## TaV2Rh3Ni6 [C2/m, No. 12], (100) in-plane biaxial strain of +3%
MACE-MPA-0 (machine-learned potential) results
energy relative to the unstrained cell: 29.67 meV/atom
mean in-plane stress, positive in tension: 11.85 GPa

## MoW2Al6 [C222, No. 21]
LDA results
reflectance at 589 nm: 45.16 %
refractive index at 589 nm: 2.126
extinction coefficient at 589 nm: 2.395
refractive index at 193 nm: 1.992
extinction coefficient at 193 nm: 3.182

## zircon-type LuVO4 [I41/amd]
PBEsol results
remark: doubtful
hole mass (harmonic mean over directions): 6.739 m_e

## Ba2Pt2Pd2Sb3 [I-4m2, No. 119]
r2SCAN results
density of states within about 0.2 eV of the Fermi level: 0.377 states/eV per atom
shear modulus (Hill average): 30.10 GPa
Young's modulus (Hill average): 80.39 GPa
elastic constant C11: 118.3 GPa
elastic constant C12: 51.31 GPa
elastic constant C13: 65.86 GPa

## TaMoIr2Co4 [Cmmm, No. 65], under uniaxial strain of +1.5% in the [001] direction, other dimensions fixed
PBEsol results
mean distance to the nearest neighbour: 2.578 Å
shortest distance from Co to its first shell of neighbours: 2.559 Å
longest distance from Co to its first shell of neighbours: 2.638 Å

## AlCu5 [P2/m, No. 10], in the unit cell of NiCu5
HSE06 results
calculated band gap: 0.00 eV

## W2CoPd2Si4 [P3m1, No. 156]
RPA@r2SCAN results
energy of formation: 0.22 eV/atom

## Sr2NiO2Br2 [I4/mmm, No. 139], ferromagnetic (101) planes stacked antiferromagnetically
rev-vdW-DF2 results
net moment: 0.00 μB/atom